{"formula": "In3P2As", "sg": "P3m1", "xc": "GFN1-xTB (tight binding)", "volume [Å³ per atom]": 27}
{"formula": "Mg3ZnO4", "sg": "R-3m", "case": "-0.5% axial strain in the [0001] direction", "xc": "DFT (PBE)", "lattice constant a [Å]": 3.027, "lattice constant c [Å]": 29.43, "density [g/cm³]": 4.313, "mean distance to the nearest neighbour [Å]": 2.127, "shortest distance from O to its first shell of neighbours [Å]": 2.115, "longest distance from O to its first shell of neighbours [Å]": 2.163}
{"formula": "orthorhombic CrB", "case": "uniaxial strain ∥ [010]: +2%, transverse dimensions constant", "xc": "DFT (r2SCAN)", "lowest optical phonon at the zone centre (negative if imaginary) [cm⁻¹]": 273.1}
{"formula": "In3Al2BP6", "sg": "Cm", "xc": "DFT (PBE)", "hole mass (harmonic mean over directions) [m_e]": 0.295}